{"compound": "tantalum", "space_group": "Im-3m, No. 229", "system": "uniaxial tension along [100] superimposed on a constant hydrostatic tensile stress of 2 GPa, other stress components relaxed, stress and strain relative to the hydrostatic state", "method": "r²SCAN", "spacing of the Ta-Ta neighbours stretched most by the load at 20% strain in tension [Å]": 3.977}
{"compound": "vitreous Si4O5N2", "system": "reaction Si-O + H2O → Si-OH + H-O of one molecule with one Si-O bond, cleavage of one 1.67 Å bond chosen for a low-lying product, between an attacked Si bonded to 3 O and 1 N and a leaving O bridging 2 Si at an angle of 91°", "method": "rev-vdW-DF2 on r²SCAN+rVV10 geometries", "remark": "barely checked against measurements; a learned potential made the glass; probably about 0.2 eV too low, to judge by coupled cluster on molecules; the highest of 3 saddles", "relative TS energy ΔETS (w.r.t. the gas-phase reactant and guest-free glass) [eV]": 0.52, "ΔE‡ relative to the molecule's lowest minimum beside the bond [eV]": 1.08}